r2SCAN gives a dilute Ga impurity in YFe2Si3 (space group P-3m1) an E_sol(Ga) of 0.30 eV, an E_sol(Ga) at the solubility limit of 0.65 eV, a ΔV_rel(Ga) of 4.5 Å³ and an enthalpy of solution at saturation relative to that from the pure element of 0.34 eV.